DFT results

RPBE//rev-vdW-DF2 predicts that the surface reaction CH3CH2OH_ads → CH3CHOH_ads + H_ads on Ru(0001) with 2.0 × 10¹⁴ cm⁻² of preadsorbed CH2CHCHCH2 (periodic surface cell of 1.02 square nanometres) (remark: it binds differently on the clean surface) has a coverage-induced shift of the transition-state energy from its clean-surface value, both relative to the gas phase of 0.38 eV. rev-vdW-DF2 gives the surface reaction H2O2* → OOH* + H* over Mo(110) in the presence of 2.3 adsorbed acac groups per nm² (1.75 nm² cell, acac: acetylacetonate) (remark: this method missed its lab check on clean surfaces' barriers; the layer has a lower arrangement that the search missed; only an estimate, as no saddle converged; a reactant or product has no intact minimum; the clean surface's cell may differ in width; the clean surface's value is doubtful) a coverage-induced shift of the transition-state energy from its clean-surface value, both relative to the gas phase of 0.45 eV.